{"compound": "AlN (P63mc) with Tl on 2.78% of the Al sites (1.3×10²¹ cm⁻³)", "system": "periodic array of neutral dopants, at the undoped r2SCAN lattice, no spin-orbit coupling", "method": "HSE06 on r²SCAN geometries", "remark": "not checked against measurements", "shift of the lowest split CBM level upon doping [eV]": -0.633, "unfolded spectral weight of the lowest component of the split conduction band minimum [%]": 63, "doping-induced shift of the second-lowest level of the split conduction band edge [eV]": 0.569, "unfolding weight of the second CBM sublevel in order of increasing energy [%]": 35}
{"compound": "Cu", "space_group": "Fm-3m, cubic", "system": "free-standing (111) slab, 1.24 nm thick,, 6 atomic layers thick, top surface covered by an ordered chlorine overlayer at 9 atoms nm⁻², T = 300 K, current ∥ [1-21]", "method": "PBEsol on rescaled r²SCAN geometries", "remark": "not checked against measurements; the adsorbed atoms are so close that they probably repel and overlap", "Sharvin conductance per width GSh/W at a Fermi-level offset of -0.2 eV [G₀/nm]": 17.0, "Sharvin conductance per width GSh/W at a Fermi-level offset of -0.1 eV [G₀/nm]": 17.8, "Sharvin conductance per width GSh/W at a Fermi-level offset of +0.1 eV [G₀/nm]": 16.6, "Sharvin conductance per width GSh/W at a Fermi-level offset of +0.2 eV [G₀/nm]": 15.8}
{"compound": "amorphous Ga-Zn oxide (Ga:Zn = 1:2)", "system": "O atom (bonded to 1 Ga and 3 Zn; to 1 Ga and 2 Zn without the defect; 3.00 Å from the defect) at interstitial H (charge -1; as H on metal; nearest metals Ga at 1.5 Å, Ga at 2.6 Å, Zn at 2.9 Å, Zn at 3.0 Å and Ga at 3.1 Å)", "method": "HSE06 on r²SCAN geometries", "remark": "such values missed their lab check; a learned potential made the glass; usually not the lowest form at this charge; includes a lasting rearrangement of the glass", "¹⁷O C_Q [MHz]": -3.13}
{"compound": "a-In–Ga–Zn–O with cation ratio In:Ga:Zn = 1:4:1", "system": "O atom (neighbours Ga at 1.82 Å (which has 4 O), Zn at 2.00 Å (4 O), In at 2.12 Å (6 O)), defect-free quenched configuration #6, spectral broadening 1 eV, measured ZnO peak used as the energy calibration standard", "method": "r²SCAN with half a core hole", "remark": "not checked against measurements; a learned potential made the glass", "X-ray absorption cross-section σ at O K-edge peak 1 of 5 [Mb]": 0.91, "oxygen K-edge photoabsorption cross section at peak 2 of 5 [Mb]": 1.07, "peak absorption cross section σ_peak at the oxygen K edge (3rd peak out of 5) [Mb]": 0.89, "O K-edge XAS intensity at the top of peak 4 of 5 (as a cross section) [Mb]": 0.47, "O K-edge XAS intensity at the top of peak 5 of 5 (as a cross section) [Mb]": 0.51}
{"compound": "hydroxylated (010) face of beta-Ga2O3 bearing 5.8 terminal and 5.8 bridging OH groups per square nanometer", "system": "N atom (in C11H25HfN3; bonded to H, 2 C and Hf; donating an H bond to O) of reacted HfCp(NMe2)3 (turned into C11H25HfN3 (with H2 from the slab, on O)), adsorbed at an areal density of 0.73/nm²", "method": "r²SCAN ΔSCF on r²SCAN+rVV10 geometries", "remark": "its lab check passed, but had no case like this; other products may be lower", "N 1s core-level binding energy (CLBE, from the surface's pre-adsorption vacuum level, aligned to one measured peak) [eV]": 404.93}
{"compound": "Se replacing a dangling-bond N atom whose three back-bonds go to Ga, near the Si3N4/Al0.25Ga0.75N interface on the polar faces of Al0.25Ga0.75N", "system": "1.0 Å into the Al0.25Ga0.75N from its (000-1) nitrogen-face interface with Si3N4 (interface 2)", "method": "TASK", "remark": "one site in one model; the same calculation in HSE06 missed its lab check", "ε(+2/+1) − E_VBM, Al0.25Ga0.75N [eV]": 0.48, "ε(+1/0) − E_VBM, Al0.25Ga0.75N [eV]": 0.79}
{"compound": "NH/TiN(111) (1 ML, bulk-continuation N sites)", "system": "Zr atom (in Cl3Zr; bonded to 3 Cl, and to 3 N of the surface) of the adsorbed product of the step N-H* + ZrCl4 → N-ZrCl3* + HCl, adsorbed at an areal density of 1.08/nm²", "method": "RPBE ΔSCF on r²SCAN+rVV10 geometries", "remark": "its lab check passed, but had no case like this; an idealized termination; its calibration, in a metal, may not carry over; the product may have lower forms; less sure for a transition metal in a compound", "Zr 3d5/2 core-level binding energy (CLBE, Fermi-level reference, aligned to one measured peak) [eV]": 180.90}
{"compound": "reaction Ru(hfac)2(CO)2(g) + SiH(CH3)3(g) → Ru(s) + SiH3OC(CF3)(CHC(CF3)(O))(g) + Hhfac(g) + 3/2 C2H4(g) + 2 CO(g)", "system": "Hhfac: hexafluoroacetylacetone (enol), hfac: hexafluoroacetylacetonate", "method": "ωB97M-V with measured sublimation enthalpies", "remark": "this method missed its lab check", "change in enthalpy on reaction, ΔH, at 298 K [eV]": 3.35}
{"compound": "first intermediate in the aqueous cleavage of the Si-P bond of Si(OH)3-PH2 (a cluster model of phosphorus-doped silicon) by water", "system": "3 further explicit waters, in pure water, associative path; at this point: adduct", "method": "ωB97M-V/SMD//B3LYP-D4", "Si–P(leaving group) Wiberg bond index": 0.87, "IAO charge on the central Si atom [e]": 1.61, "IAO partial charge of the leaving phosphorus atom [e]": -0.23}
{"compound": "a free-standing (101) film of 6 cation layers cut from anatase (I41/amd) TiO2", "system": "2×1 cell, bare, doped with 1 N for O and 1 F for O per 39 Å² cell, dopants in the outermost cation layer", "method": "one-shot HSE06 on r²SCAN+rVV10 orbitals and geometries", "remark": "not checked against measurements; one-shot gaps come out too wide in this compound; the k-mesh can miss a band edge", "electron affinity χ on the dopant side [eV]": 4.18, "electron affinity χ on the far side of the film [eV]": 4.27, "theoretical electronic band gap (counting any surface states) [eV]": 3.71}
{"compound": "SiC", "space_group": "F-43m, cubic", "system": "under (110)[1-10] shear, all other stress components relaxed", "method": "r2SCAN", "small-strain shear modulus [GPa]": 141}
{"compound": "CH3C(CH2)NCHCHN on Al-terminated NiAl(100)", "method": "rev-vdW-DF2", "remark": "this method missed its lab check", "formation energy referenced to gas-phase CH4, NH3 and H2 [eV]": 3.15}
{"compound": "gaseous trifluoroacetic acid (CF3COOH)", "system": "C atom (bonded to 2 O and C), isolated molecule", "method": "CCSD(T) with a fixed core hole on r²SCAN+rVV10 geometries", "ΔBE(C 1s) vs. gas-phase CH4 (reference C bonded to 4 H) [eV]": 5.70}
{"compound": "RuTi", "space_group": "Pm-3m, cubic", "system": "Li_Ru center, rich limits from the elemental reference phases or the onset of spontaneous vacancy formation, neglecting secondary compound phases", "method": "PBEsol on r²SCAN geometries", "remark": "not checked against measurements", "Li impurity formation energy in the Ru-rich limit, referenced to bulk Li [eV]": 1.87, "Li impurity formation energy in the Ti-rich limit, referenced to bulk Li [eV]": 0.36}
{"compound": "non-crystalline SiO2 having 1.4 free OH groups per nm² of surface", "system": "one impact of a neutral 50 eV Ar atom, incident at 55° from the normal, on a line that passes 1.36 Å from O 3.6 Å below the top and 1.60 Å from O 4.2 Å below the top, slab at 0 K, depths below the host's highest atom, negative above it", "method": "r²SCAN molecular dynamics", "remark": "the total energy wasn't well conserved; one trajectory, not a mean; a learned potential made the glass", "kinetic energy (KE) of the substrate atoms at a simulation time of 508.3 fs [eV]": 7.26}
{"compound": "ordered Hf0.5Zr0.5O2", "space_group": "Pc, monoclinic", "system": "W_Hf-Y_Hf complex, polar orthorhombic phase, Hf and Zr in alternate (001) planes, charge 0, spin 1/2, about C1 symmetry, nucleus: W with 7 O at 1.89 to 2.25 Å, part of the defect and with the most spin", "method": "PBEsol on HSE06 geometries", "remark": "transition-metal guests' couplings missed their lab check; the orbital term is left out, and may be large; the isotropic part lacks core polarization", "¹⁸³W anisotropic HFCC (A∥ − A_iso)/2 [MHz]": -30.7}